With r2SCAN+rVV10, we obtain for Si(OEt)4 adsorbed on dried amorphous SiO2, with strained, exposed Si and 1.4 free OH per nm² (coverage 0.69 per nm², reacted: split into SiC6H15O3 (on O) and C2H5O (on Si), 1 Si-O bond opened) (remark: this method missed its lab check; one small patch, and a learned potential made the glass; the surface is metastable, as it has a lower form; other products may be lower) an energy change on reactive adsorption of the gas-phase molecule (negative if exothermic) of -2.38 eV.
Calculations on InMe3 adsorbed on Ge(100)-(2×1), with one Cl on each dimer atom (coverage 0.78 per nm², reacted: split into InC2H6Cl (with Cl from the surface, unbound) and CH3 (on Ge), 1 In-C bond opened) with r2SCAN+rVV10 (remark: not checked against measurements; other products may be lower) yield an energy change on reactive adsorption of the gas-phase molecule (negative if exothermic) of -1.91 eV.
With ωB97M-V//r2SCAN+rVV10, we obtain for ClF3 adsorbed on the clean, buckled-dimer Si(100)-p(2×2) surface (coverage 0.85 per nm², reacted: split into Cl (on Si) and 3 × F (on Si), 3 Cl-F bonds opened) (remark: the same calculation in r2SCAN+rVV10 missed its lab check) an energy change on reactive adsorption of the gas-phase molecule (negative if exothermic) of -15.73 eV.
Calculations on Si(OEt)4 adsorbed on fluorinated monoclinic HfO2(001), with 7.6 bridging F per nm² (coverage 0.95 per nm², reacted: split into SiC6H15O3 (on Hf and O) and C2H5O (on Hf), 1 Si-O bond opened) with rev-vdW-DF2//r2SCAN+rVV10 (remark: not checked against measurements; one of several forms of this termination; the surface is metastable, as it has a lower form; other products may be lower) yield an energy change on reactive adsorption of the gas-phase molecule (negative if exothermic) of -2.12 eV.
Calculations on dicobalt hexacarbonyl tert-butylacetylene adsorbed on bare monoclinic ZrO2(-111) (coverage 0.75 per nm², reacted: 2 of its O on 1 Zr, 1 of its Co on 1 O, rearranged, and in the adsorbate 1 Co-C bond opened and 1 C-C and 1 Co-C bonds formed) with HSE06-D3//r2SCAN+rVV10 (remark: not checked against measurements; other products may be lower) yield an energy change on reactive adsorption of the gas-phase molecule (negative if exothermic) of -2.31 eV.
With ωB97M-V//r2SCAN+rVV10, we obtain for InEt3 adsorbed on bare β-Ga2O3(010) (coverage 0.73 per nm², reacted: split into InC4H10 (on O) and C2H5 (on Ga), 1 In-C bond opened) (remark: not checked against measurements; the surface is metastable, as it has a lower form; other products may be lower) an energy change on reactive adsorption of the gas-phase molecule (negative if exothermic) of -3.97 eV.
Calculations on XeF2 adsorbed on bare Rh(111) (coverage 1.01 per nm², reacted: split into Xe (on Rh) and 2 × F (on Rh), 2 Xe-F bonds opened) with rev-vdW-DF2 (remark: the same calculation in r2SCAN+rVV10 missed its lab check) yield an energy change on reactive adsorption of the gas-phase molecule (negative if exothermic) of -3.92 eV.
With RPBE-D3//r2SCAN+rVV10, we obtain for B2H6/a-InGaZnO4 with 6.9 surface OH groups per nm² (coverage 0.86 per nm², reacted: split into B2H5 (on O) and H (on Ga), 1 B-H bond opened) (remark: not checked against measurements; one small patch, and a learned potential made the glass; the surface is metastable, as it has a lower form; other products may be lower) an energy change on reactive adsorption of the gas-phase molecule (negative if exothermic) of -1.49 eV.
With rev-vdW-DF2, we obtain for adsorbed SOCl2 on bare W(110) (coverage 0.88 per nm², reacted: split into S (on W), O (on W) and 2 × Cl (on W), 1 S-O and 2 S-Cl bonds opened) (remark: the same calculation in r2SCAN+rVV10 missed its lab check) an energy change on reactive adsorption of the gas-phase molecule (negative if exothermic) of -11.06 eV.
With rev-vdW-DF2//r2SCAN+rVV10, we obtain for SiF2 on β-Si3N4(0001) with surface coverages of 6.0 NH2/nm² and 6.0 NH/nm² (coverage 0.67 per nm², reacted: SiNH2F2 (with NH2 from the surface, on Si)) (remark: not checked against measurements; other products may be lower) an energy change on reactive adsorption of the gas-phase molecule (negative if exothermic) of -1.59 eV.
With rev-vdW-DF2, we obtain for WCl6 adsorbed on a bare TiSi2 (C54) (001) slab (coverage 0.64 per nm², reacted: split into WCl3 (on Si and Ti) and 3 × Cl (on Ti), 3 W-Cl bonds opened) (remark: not checked against measurements; the thin slab distorts; the surface is metastable, as it has a lower form; other products may be lower) an energy change on reactive adsorption of the gas-phase molecule (negative if exothermic) of -8.45 eV.
Calculations on AlMe2Cl adsorbed on bare anatase TiO2(001) (coverage 0.78 per nm², reacted: split into AlCH3Cl (on O and Ti) and CH3 (on Ti), 1 Al-C bond opened) with RPBE-D3//r2SCAN+rVV10 (remark: not checked against measurements; the real surface's reconstruction is left out; counts from the monomer, though the vapour can be largely dimers; other products may be lower) yield an energy change on reactive adsorption of the gas-phase molecule (negative if exothermic) of -3.39 eV.
With RPBE-D3//r2SCAN+rVV10, we obtain for SiH4 adsorbed on the clean GaN(10-10) surface (coverage 1.01 per nm², reacted: split into SiH3 (on N) and H (on Ga), 1 Si-H bond opened) (remark: not checked against measurements; other products may be lower) an energy change on reactive adsorption of the gas-phase molecule (negative if exothermic) of -2.17 eV.
With r2SCAN+rVV10, we obtain for CF2 adsorbed on θ-TaN(0001), with a full layer of NH in the places of the next N (coverage 1.12 per nm², reacted: CHF2 (with H from the surface, on N)) (remark: not checked against measurements; an idealized termination; other products may be lower) an energy change on reactive adsorption of the gas-phase molecule (negative if exothermic) of -3.35 eV.
With ωB97M-V//r2SCAN+rVV10, we obtain for adsorbed F2 on an unsupported MoS2 monolayer (coverage 0.72 per nm², reacted: split into 2 × F (on S), 1 F-F bond opened) (remark: not checked against measurements; other products may be lower) an energy change on reactive adsorption of the gas-phase molecule (negative if exothermic) of -1.62 eV.
Calculations on adsorbed WCl6 on bare Co(0001) (coverage 1.19 per nm², reacted: split into WCl4 (on Co) and 2 × Cl (on Co), 2 W-Cl bonds opened) with r2SCAN+rVV10 (remark: this method missed its lab check; other products may be lower) yield an energy change on reactive adsorption of the gas-phase molecule (negative if exothermic) of -5.79 eV.
With ωB97M-V//r2SCAN+rVV10, we obtain for SiMe3Cl adsorbed on bare α-Al2O3(0001) (coverage 0.73 per nm², reacted: split into SiC3H9 (on O) and Cl (on Al), 1 Si-Cl bond opened) (remark: not checked against measurements; other products may be lower) an energy change on reactive adsorption of the gas-phase molecule (negative if exothermic) of -2.18 eV.
Calculations on H2O2 adsorbed on the clean AlN(10-10) surface (coverage 1.08 per nm², reacted: split into O2 (on Al) and 2 × H (on N), 2 O-H bonds opened) with HSE06-D3//r2SCAN+rVV10 (remark: not checked against measurements; other products may be lower) yield an energy change on reactive adsorption of the gas-phase molecule (negative if exothermic) of -4.28 eV.
With r2SCAN+rVV10, we obtain for SiMe3F adsorbed on bare Ru(0001) (coverage 0.99 per nm², reacted: split into SiC2H6F (on Ru) and CH3 (on Ru), 1 Si-C bond opened) (remark: this method missed its lab check; other products may be lower) an energy change on reactive adsorption of the gas-phase molecule (negative if exothermic) of -1.03 eV.
Calculations on SiMe3(NMe2) adsorbed on bare rutile SnO2(110) (coverage 0.78 per nm², reacted: its Si on 1 O, rearranged, and in the adsorbate 1 Si-C bond opened and 1 C-N bond formed) with rev-vdW-DF2//r2SCAN+rVV10 (remark: not checked against measurements; electrons probably enter the slab's conduction band, so it's sensitive to the cell and method; depends on the slab's thickness; other products may be lower) yield an energy change on reactive adsorption of the gas-phase molecule (negative if exothermic) of -3.04 eV.
Calculations on H2O on the bare 4H-SiC(11-20) surface (coverage 0.93 per nm², reacted: split into OH (on Si) and H (on C), 1 O-H bond opened) with rev-vdW-DF2//r2SCAN+rVV10 (remark: the same calculation in r2SCAN+rVV10 missed its lab check; other products may be lower) yield an energy change on reactive adsorption of the gas-phase molecule (negative if exothermic) of -3.28 eV.
Calculations on trisilylamine adsorbed on Mo(110), with half a layer of O in threefold hollows (2×1) (coverage 0.89 per nm², reacted: split into Si3NH6 (on Mo and O) and 3 × H (on Mo), 3 Si-H bonds opened) with vdW-DF2 (remark: not checked against measurements; other products may be lower) yield an energy change on reactive adsorption of the gas-phase molecule (negative if exothermic) of -1.70 eV.
With r2SCAN+rVV10, we obtain for adsorbed Si5H12 on bare Cu(111) (coverage 1.14 per nm², reacted: split into Si5H11 (on Cu) and H (on Cu), 1 Si-H bond opened) (remark: this method missed its lab check; other products may be lower) an energy change on reactive adsorption of the gas-phase molecule (negative if exothermic) of -3.15 eV.
With rev-vdW-DF2, we obtain for HfBr4 adsorbed on bare RuO2(110) (coverage 0.85 per nm², reacted: split into HfBr3 (on O and Ru) and Br (on Ru), 1 Br-Hf bond opened) (remark: the same calculation in r2SCAN+rVV10 missed its lab check; other products may be lower) an energy change on reactive adsorption of the gas-phase molecule (negative if exothermic) of -4.38 eV.